DFT results

| Formula | Space group | Method | Shear elastic modulus [GPa] | Modulus of elasticity [GPa] |
|---|---|---|---|---|
| silver tin telluride AgSn₂Te₃ | Immm | r²SCAN+rVV10 | 22 | 58 |
| silver mercury gallium sulfide AgHg₂GaS₄ | I4̄ | r²SCAN | 18 | 48 |
| Ge₃Sb₄O₁₂ | I4̄3d | r²SCAN+rVV10 | 40 | 94 |
| Ti-Co compound TiCo₅ | Cmmm | r²SCAN | 81 | 214 |
| Ba2Rh2Pb | C2/c | r²SCAN | 20 | 53 |
| Sr₁₂HgCo₅Si₁₂O₄₂ | P1 | r²SCAN+U | 39 | 102 |
| potassium calcium platinum boride KCaPt₆B₂ | P6/mmm | r²SCAN+rVV10 | 51 | 140 |
| samarium magnesium silicide SmMg₂Si₂ | P4/mmm | r²SCAN | 53 | 127 |
| Ho-Ir-Zn compound Ho₂Ir₂Zn | Immm | r²SCAN | 45 | 121 |
| ErTaO4 | P2/c | r²SCAN | 79 | 203 |
| lithium barium cadmium phosphide Li₂Ba₄Cd₃P₆ | Cmcm | r²SCAN | 35 | 84 |
| TaZn₇Ge₈As₁₂P₄ | P1 | r²SCAN | 40 | 100 |
| xanthiosite (trinickel bis(arsenate)) | P2₁/c | r²SCAN+U | 69 | 178 |
| SrBiSbO₆ | P312 | r²SCAN | 43 | 112 |
| LiAlTe2 | I-42d | r²SCAN+rVV10 | 14 | 37 |
| LiNi3Si | Cmcm | r²SCAN | 68 | 181 |